{"formula": "TbMg(100) on a KZnF3(100) substrate", "xc": "r²SCAN+rVV10 with HSE06 band edges", "remark": "this method failed a lab check: a barrier's change between two metals on one substrate; 4f levels left out", "n-SBH [eV]": 1.13, "p-SBH [eV]": 5.25}
{"formula": "FeMn", "sg": "Pmma", "xc": "r²SCAN", "highest magnetic moment on any atom [Bohr magnetons]": 3.62, "magnetisation μ0M [T]": 0.00, "abs(P(EF)) [%]": 0.00}
{"formula": "P6422 TaSi2(10-10) on Fddd InOF(011)", "xc": "r²SCAN+rVV10", "remark": "this method failed a lab check: work of separation", "interfacial work of separation [J m⁻²]": 2.00}
{"formula": "Fm-3m HfC(100) on Pmc21 AlGaN2(010) [wurtzite (10-10)]", "xc": "r²SCAN+rVV10", "remark": "this method failed a lab check: work of separation", "interfacial work of separation [J m⁻²]": 1.58}
{"formula": "Pbcn Mo2C(010) on R-3c GaF3(01-12)", "xc": "r²SCAN+rVV10 with HSE06 band edges", "remark": "this method failed a lab check: a barrier's change between two metals on one substrate", "n-SBH [eV]": 2.00, "p-SBH [eV]": 5.76}
{"formula": "junction between In0.6875Ga0.3125As and In0.3125Al0.6875As, coherently strained to (001)-oriented In0.3125Al0.6875As", "xc": "HSE06 + spin-orbit coupling", "conduction-band offset (second layer minus the first layer) [eV]": 0.922, "valence-band offset (first layer minus the second layer) [eV]": 0.462, "calculated energy gap of the first layer [eV]": 0.498, "calculated energy gap of the second layer [eV]": 1.88}
{"formula": "Co2FeAl(100)/Li2O(111)", "xc": "r²SCAN+rVV10", "shortest film–substrate distance [angstrom]": 2.34, "interfacial dipole energy [eV]": 2.63}
{"formula": "R-3 CaSnF6(01-12) on Pnna BiTaO4(010)", "xc": "r²SCAN+rVV10 with HSE06 band edges", "valence-band offset (film minus the substrate) [eV]": -5.70, "conduction-band offset (film minus the substrate) [eV]": -1.94}
{"formula": "Nb2O5(100) with an AlN(11-20) overlayer", "xc": "r²SCAN+rVV10 with HSE06 band edges", "valence-band offset (film minus the substrate) [eV]": 0.665, "conduction-band offset (film minus the substrate) [eV]": 2.20}
{"formula": "V2AlC(0001) on an InF3(11-20) substrate, coincidence cell 3", "xc": "r²SCAN+rVV10 with HSE06 band edges", "remark": "this method failed a lab check: a barrier's change between two metals on one substrate", "n-SBH [eV]": 0.652, "p-SBH [eV]": 5.79}
{"formula": "ML GaS contacted by TaSe2", "xc": "r²SCAN+rVV10 with HSE06 band edges", "remark": "this method failed a lab check: a barrier's change between two contacts, against spectra", "n-SBH [eV]": 1.90, "p-SBH [eV]": 1.38}
{"formula": "Ru(0001)/VC(110) stack", "xc": "r²SCAN+rVV10", "interfacial work of separation [J m⁻²]": 5.33, "adhesion work (no more than twice the surface energy of the metal) [J m⁻²]": 5.33, "equilibrium wetting angle θeq [degrees]": 49.9, "metal–substrate distance [angstrom]": 1.48}
{"formula": "HfTi2Ta3", "sg": "P3m1", "xc": "r²SCAN", "highest magnetic moment on any atom [Bohr magnetons]": 1.09, "magnetisation μ0M [T]": 0.00, "abs(P(EF)) [%]": 0.00, "ferromagnetic stabilization energy relative to the lowest competing magnetic order [meV per magnetic atom]": -22}
{"formula": "SrMg2N2(10-11) with a cubic C(100) overlayer", "xc": "r²SCAN+rVV10 with HSE06 band edges", "valence-band offset (film minus the substrate) [eV]": -0.965, "conduction-band offset (film minus the substrate) [eV]": 1.39}
{"formula": "In(001) on an AlGaN2(100) [wurtzite (11-20)] substrate, coincidence cell 2", "xc": "r²SCAN+rVV10 with HSE06 band edges", "remark": "this method failed a lab check: a barrier's change between two metals on one substrate", "n-SBH [eV]": 1.76, "p-SBH [eV]": 2.63}
{"formula": "CdF2(111)/KLuS2(0001)", "xc": "r²SCAN+rVV10", "interfacial work of separation [J m⁻²]": 0.440, "shortest film–substrate distance [angstrom]": 2.79, "interfacial dipole energy [eV]": 2.47}